Crystal; Symmetry; Case; Functional; Remark; Result
Ga2Al2NP3; Pm, monoclinic; strained +4.5% in shear between [010] and [001]; GFN1-xTB (tight binding); -; "total energy per atom referenced to zero strain 4.601 meV atom⁻¹; τ_shear 1.668 GPa"
MgCd5S3Te3; Pm, monoclinic; ε_biax = +2.4% in the (001) plane; GGA-PBE; doubtful; total energy per atom referenced to zero strain 7.676 meV atom⁻¹
ordered Sn0.1Si0.4Ge0.5; Cm, monoclinic; [001] axis strained uniaxially by +1.5%; GGA-PBE; -; "total energy per atom referenced to zero strain 2.219 meV atom⁻¹; uniaxial stress (+ tensile, − compressive) 2.081 GPa"
NaAlSi2O6 jadeite; -; ε_biax = -1.5% in the (001) plane; PET-OMat-S+D3(BJ) (machine-learned potential); -; "total energy per atom referenced to zero strain 3.886 meV atom⁻¹; mean in-plane stress σ_∥ (positive = tensile) -4.243 GPa"
HfZrCu2Si4; P4mm; +2% biaxial strain in the (001) plane; PET-OMat-S (machine-learned potential); -; "total energy per atom referenced to zero strain 9.886 meV atom⁻¹; mean in-plane stress σ_∥ (positive = tensile) 4.972 GPa"
SiO2; Pccn; +3% biaxial strain in the (100) plane; non-SCC DFTB (tight binding); -; "total energy per atom referenced to zero strain 15.09 meV atom⁻¹; mean in-plane stress σ_∥ (positive = tensile) 6.236 GPa"
LaNdO3; P3m1; -0.5% biaxial strain in the (0001) plane; SevenNet-0+D3(BJ) (machine-learned potential); -; "total energy per atom referenced to zero strain 0.510 meV atom⁻¹; mean in-plane stress σ_∥ (positive = tensile) -1.056 GPa"
wurtzite Si0.5Ge0.5; -; +2.4% biaxial (11-20) strain at constant perpendicular cell length; LAK; -; "total energy per atom referenced to zero strain 15.19 meV atom⁻¹; mean in-plane stress σ_∥ (positive = tensile) 4.391 GPa"
rhombohedral Al4C3; R-3m; +3% biaxial strain in the (0001) plane, other dimensions held; GGA-PBEsol; -; "total energy per atom referenced to zero strain 26.67 meV atom⁻¹; mean in-plane stress σ_∥ (positive = tensile) 11.60 GPa"
NiCu; P-6m2, hexagonal; ε_biax = -3% in the (0001) plane; PET-OMat-S (machine-learned potential); -; "total energy per atom referenced to zero strain 26.13 meV atom⁻¹; mean in-plane stress σ_∥ (positive = tensile) -13.20 GPa"
Ge5Si9; R3m, rhombohedral; ε_biax = -3% in the (10-10) plane; MACE-MPA-0 (machine-learned potential); -; "total energy per atom referenced to zero strain 20.34 meV atom⁻¹; mean in-plane stress σ_∥ (positive = tensile) -5.230 GPa"
BaZnOS; Cmcm; -1% uniaxial strain along [100]; LDA; -; "total energy per atom referenced to zero strain 0.662 meV atom⁻¹; uniaxial stress (+ tensile, − compressive) -1.155 GPa"
hcp Pd; -; ε_biax = +1% in the (10-10) plane; GFN1-xTB (tight binding); -; "total energy per atom referenced to zero strain -0.339 meV atom⁻¹; mean in-plane stress σ_∥ (positive = tensile) 0.901 GPa"
InGa4P4Sb; R3m; -1% uniaxial strain along [0001]; LDA; -; "total energy per atom referenced to zero strain 0.938 meV atom⁻¹; uniaxial stress (+ tensile, − compressive) -1.354 GPa"
CoNiSi4; C2/m, monoclinic; [100] axis strained uniaxially by -3.6%; PET-OMat-S (machine-learned potential); -; "total energy per atom referenced to zero strain 9.195 meV atom⁻¹; uniaxial stress (+ tensile, − compressive) -6.636 GPa"
SrTiO3; Amm2, orthorhombic; [100] axis strained uniaxially by +1.6%; GGA-PBEsol; -; "total energy per atom referenced to zero strain 2.417 meV atom⁻¹; uniaxial stress (+ tensile, − compressive) 4.254 GPa"
NaSi2N3; Cmc21, orthorhombic; [010] axis strained uniaxially by -2.4%; PET-OMAD-S (machine-learned potential); -; "total energy per atom referenced to zero strain 5.241 meV atom⁻¹; uniaxial stress (+ tensile, − compressive) -6.592 GPa"
Fe6Co5Ni; Pmmm, orthorhombic; [010] axis strained uniaxially by -1.6%; EAM (force field); -; "total energy per atom referenced to zero strain 0.580 meV atom⁻¹; uniaxial stress (+ tensile, − compressive) -1.025 GPa"
FeCoB2; P21/m, monoclinic; [100] axis strained uniaxially by +3%; PET-OMat-S (machine-learned potential); -; "total energy per atom referenced to zero strain 7.434 meV atom⁻¹; uniaxial stress (+ tensile, − compressive) 9.827 GPa"
RuNiAl2; P4/mmm, tetragonal; -3% biaxial (001) strain at constant perpendicular cell length; PET-OMat-S (machine-learned potential); -; "total energy per atom referenced to zero strain 30.45 meV atom⁻¹; mean in-plane stress σ_∥ (positive = tensile) -13.60 GPa"
Ti2CN; Pmmn, orthorhombic; [010] axis strained uniaxially by +0.8%; PET-OMat-S (machine-learned potential); -; "total energy per atom referenced to zero strain 0.917 meV atom⁻¹; uniaxial stress (+ tensile, − compressive) 3.603 GPa"
kesterite Cu2ZnGeSe4; -; [110] axis strained uniaxially by -3%; GGA-PBEsol; -; "total energy per atom referenced to zero strain 5.088 meV atom⁻¹; uniaxial stress (+ tensile, − compressive) -2.502 GPa"
TaNbFe4In2; R-3m, rhombohedral; +2.4% biaxial (0001) strain at constant perpendicular cell length; GGA-PBE; -; "total energy per atom referenced to zero strain 21.49 meV atom⁻¹; mean in-plane stress σ_∥ (positive = tensile) 9.821 GPa"
Ru; -; ε_biax = +0.5% in the (0001) plane; GFN1-xTB (tight binding); -; "total energy per atom referenced to zero strain 1.122 meV atom⁻¹; mean in-plane stress σ_∥ (positive = tensile) 2.260 GPa"
HfZrS4; -; sheet, +2.4% uniaxial strain along a shortest lattice vector; LDA; -; "total energy per atom referenced to zero strain 5.366 meV atom⁻¹; uniaxial stress (tension positive) 1.899 N/m"
TaMnCoAl; F-43m, cubic; uniaxial ε_[110] = +1.5%, ε_⊥ = 0; r²SCAN; doubtful: it includes the strain energy of another functional's geometry; total energy per atom referenced to zero strain 10.04 meV atom⁻¹
ordered W0.75Mo0.25O3; P4, tetragonal; ε_biax = +2% in the (001) plane; GGA-PBEsol; -; "total energy per atom referenced to zero strain 2.852 meV atom⁻¹; mean in-plane stress σ_∥ (positive = tensile) 2.146 GPa"
AlGa5Se6; -; free-standing 2D crystal, isotropic in-plane strain of -0.75%; GGA-PBE; -; "total energy per atom referenced to zero strain 1.223 meV atom⁻¹; mean normal membrane stress (tension positive) -0.681 N/m"
HfZr2Ti3N6; Cm, monoclinic; ε_biax = -3% in the (001) plane; MACE-MPA-0 (machine-learned potential); -; "total energy per atom referenced to zero strain 34.30 meV atom⁻¹; mean in-plane stress σ_∥ (positive = tensile) -17.86 GPa"
Mo4STe7; Pm; +3.6% shear strain between [100] and [001]; LDA; -; "total energy per atom referenced to zero strain 1.899 meV atom⁻¹; τ_shear 0.697 GPa"
tetragonal PbTiO3; P4mm; +3% biaxial strain in the (001) plane; GGA-PBEsol; -; total energy per atom referenced to zero strain 13.02 meV atom⁻¹
GaAlBAs3; P3m1, trigonal; ε_biax = +0.8% in the (0001) plane; SevenNet-0 (machine-learned potential); -; "total energy per atom referenced to zero strain 1.027 meV atom⁻¹; mean in-plane stress σ_∥ (positive = tensile) 1.024 GPa"